Simulation summary

## orthorhombic lutetium orthoaluminate
r²SCAN+rVV10 results
density: 8.39 g/cm³
energy above competing phases: -8 meV/atom
cohesive energy: 7.04 eV/atom
expt.: density = 8.34 g/cm³ (perovskite, single crystal)

## Li6Pt2Cu (R-3m)
r2SCAN results
density: 6.86 g/cm³
energy above competing phases: -1 meV/atom
cohesive energy: 3.13 eV/atom
states at Fermi level: 0.26 per eV per atom

## Cr9CoB6 (I4/m, tetragonal)
PBEsol results
density: 6.96 g/cm³
energy above competing phases: 5 meV/atom
states at Fermi level: 0.81 per eV per atom

## double perovskite tricalcium tellurate
vdW-DF-cx results
density: 4.40 g/cm³
energy above competing phases: -70 meV/atom

## Ca3TlBi2 (Immm, orthorhombic)
r²SCAN+rVV10 results
density: 6.59 g/cm³
energy above competing phases: -8 meV/atom
cohesive energy: 3.23 eV/atom
states at Fermi level: 0.13 per eV per atom

## TiVGaC (P63mc, hexagonal)
r2SCAN results
density: 5.95 g/cm³
energy above competing phases: -2 meV/atom
cohesive energy: 5.66 eV/atom
states at Fermi level: 0.37 per eV per atom

## Ba2Zn(PO4)2 (C2/m)
r2SCAN results
density: 4.18 g/cm³
energy above competing phases: 37 meV/atom
cohesive energy: 5.49 eV/atom

## PbCu2S2 (Pnma, orthorhombic)
r²SCAN+rVV10 results
density: 7.41 g/cm³
energy above competing phases: 36 meV/atom
cohesive energy: 3.87 eV/atom

## Gd2NCl2 (P-3m1, trigonal)
r²SCAN+rVV10 results
density: 6.28 g/cm³
energy above competing phases: -2 meV/atom
cohesive energy: 5.45 eV/atom
states at Fermi level: 0.24 per eV per atom

## Na4NpO5 (I4/m)
r²SCAN+U results
density: 5.28 g/cm³
energy above competing phases: -56 meV/atom

## V3MoO6 (R32, rhombohedral)
r2SCAN results
density: 5.59 g/cm³
energy above competing phases: 34 meV/atom
cohesive energy: 6.10 eV/atom

## Lu2Pt (Pnma, orthorhombic)
r²SCAN+rVV10 results
density: 13.27 g/cm³
cohesive energy: 6.14 eV/atom
states at Fermi level: 0.775 per eV per atom

## BiNi2ScO6 (R3)
r2SCAN results
density: 6.89 g/cm³
energy above competing phases: 59 meV/atom
cohesive energy: 5.03 eV/atom

## MgCuAs (Pnma)
r2SCAN results
density: 5.53 g/cm³
energy above competing phases: 18 meV/atom
cohesive energy: 3.25 eV/atom

## Dy6WO12 (R-3)
r²SCAN+rVV10 results
density: 8.84 g/cm³
energy above competing phases: -24 meV/atom

## Zn8Ga15BO32 (R-3m, rhombohedral)
r²SCANh results
density: 6.19 g/cm³
energy above competing phases: 76 meV/atom

## Ga3O3N (Imm2, orthorhombic)
r²SCAN+rVV10 results
density: 6.29 g/cm³
energy above competing phases: 76 meV/atom
cohesive energy: 4.83 eV/atom

## Hg2NpO4 (P21/c, monoclinic)
r²SCAN+rVV10 results
density: 9.82 g/cm³
energy above competing phases: -18 meV/atom
cohesive energy: 4.40 eV/atom

## Zr3AlC (Cmcm, orthorhombic)
PBEsol results
density: 5.87 g/cm³
energy above competing phases: 9 meV/atom
states at Fermi level: 0.89 per eV per atom

## ScHBr2 (P63/mmc, hexagonal)
rev-vdW-DF2 results
density: 4.45 g/cm³
energy above competing phases: -17 meV/atom

## ordered RhIn0.2Ga0.8 (P4/mmm, tetragonal)
r2SCAN results
density: 10.67 g/cm³
energy above competing phases: -5 meV/atom
cohesive energy: 4.79 eV/atom
states at Fermi level: 0.26 per eV per atom

## Mg3NF3 (Pm-3m, cubic)
r²SCAN+rVV10 results
density: 3.24 g/cm³
energy above competing phases: -16 meV/atom
cohesive energy: 4.70 eV/atom
expt.: density = 3.18 g/cm³ (cubic, X-ray density, powder X-ray diffraction)

## CaB2C2 (I4/mcm, tetragonal)
r2SCAN results
density: 2.70 g/cm³
energy above competing phases: -71 meV/atom
cohesive energy: 6.37 eV/atom

## Zr6CuBi2 (P-62m)
r2SCAN results
density: 8.45 g/cm³
energy above competing phases: -35 meV/atom
cohesive energy: 5.09 eV/atom
states at Fermi level: 0.76 per eV per atom